hybrid DFT (HSE06) run on wurtzite gallium nitride (P63mc, #186), (Sc_Ga + Mn_Ga) complex, +1 charge state, S = 3/2, symmetry close to Cs finished: net spin magnetization summed over all Ga sites = 0.10 electrons, net spin magnetization summed over all Mn sites = 3.07 electrons, net spin magnetization summed over all N sites = -0.17 electrons, net spin magnetization summed over all Sc sites = 0.01 electrons
hybrid DFT (HSE06) run on HZO (Pc, #7), (Sc_Hf + Ga_Hf) complex, polar orthorhombic phase, alternating Hf/Zr (001) layers, charge state -1, S = 1/2, approximately C1 symmetry (remark: this charge is never the stable one) finished: net spin magnetization summed over all Ga sites = -0.01 electrons, net spin magnetization summed over all Hf sites = 0.00 electrons, net spin magnetization summed over all O sites = 1.03 electrons, net spin magnetization summed over all Sc sites = -0.01 electrons, net spin magnetization summed over all Zr sites = -0.01 electrons